First-principles data

K2Sb2SeTe3 in P1, neutral Te-on-Se antisite, 32-atom cell, from the pure elements by r2SCAN (remark: doubtful: it includes the strain energy of another functional's geometry) => formation energy 0.47 eV
epsilon carbide (Fe₃C), neutral Fe monovacancy (VFe), C-rich case, periodic cell with 24 atoms by PBEsol => formation energy 2.11 eV
TaPt2SSe5 in Cm, neutral Pt vacancy (next to 1 S and 5 Se), 36-atom cell, from the pure elements by BEEF-vdW (remark: doubtful: it includes the strain energy of another functional's geometry) => formation energy 0.86 eV
HfN (hafnium nitride) in P6₃/mmc, neutral N self-interstitial (Nᵢ), N-rich case, periodic cell with 36 atoms by r2SCAN => formation energy 3.03 eV
LiCrBr₄, neutral Cr-on-Li antisite defect (CrLi) in a sheet, 36-atom cell, chemical potentials of the pure elements by r²SCAN+rVV10 (remark: doubtful: it includes the strain energy of another functional's geometry) => formation energy 1.59 eV
Ta₆CN₂ in P3̄m1, neutral C-on-N antisite defect (CN), 36-atom cell, chemical potentials of the pure elements by r²SCAN+SOC (remark: doubtful: it includes the strain energy of another functional's geometry) => formation energy 0.31 eV
Ga₇AlAs₇Sb in R3m, neutral Ga monovacancy (VGa) (site 4 of 7), 48-atom cell, chemical potentials of the pure elements by LDA (remark: doubtful: it includes the strain energy of another functional's geometry) => formation energy 3.41 eV
Ag₂CuSn in P4/mmm, neutral Cu monovacancy (VCu), 32-atom cell, chemical potentials of the pure elements by r2SCAN => formation energy 0.01 eV
Ba₂CuWO₆ in I4/mmm, neutral O self-interstitial (Oᵢ), 30-atom cell, chemical potentials of the pure elements by optPBE-vdW (remark: doubtful: it includes the strain energy of another functional's geometry) => formation energy 1.99 eV
ZrRu2Si2 in I4/mmm, neutral Si-on-Zr antisite, 25-atom cell, from the pure elements by MACE-MPA-0 (machine-learned potential) => formation energy 3.43 eV
Mg₁₄YSc in P4/mmm, neutral Y-on-Sc antisite defect (YSc), 64-atom cell, chemical potentials of the pure elements by PBEsol => formation energy -0.27 eV
Cd4Hg2Se3Te3 in P3m1, neutral Cd vacancy (site 3 of 4), 36-atom cell, from the pure elements by r²SCAN+D3(BJ) (remark: doubtful) => formation energy 3.48 eV
Pb₆S₂Se₃Te in P3̄m1, neutral Se monovacancy (VSe) (site 2 of 2), 36-atom cell, chemical potentials of the pure elements by HSE06 => formation energy 2.49 eV
Ba5LaO6 in C2/m, neutral O vacancy (site 1 of 2), 36-atom cell, from the pure elements by MACE-MPA-0 (machine-learned potential) => formation energy 6.61 eV
HfTi₃Ge₄ in Pmmm, neutral Ti monovacancy (VTi) (next to 8 Ge and 4 Ti), 32-atom cell, chemical potentials of the pure elements by PET-MAD-S 1.6 (machine-learned potential) => formation energy 1.79 eV
double perovskite LiLa₂RuO₆, neutral Li-on-La antisite defect (LiLa), 40-atom cell, chemical potentials of the pure elements by MACE-MPA-0 (machine-learned potential) (remark: not the ground state) => formation energy 6.17 eV